DFT results

r2SCAN+rVV10 gives Na2TlCl3 (Pmc21) a minimum Na–Cl interatomic distance of 2.71 Å and a minimum Tl–Cl interatomic distance of 3.17 Å.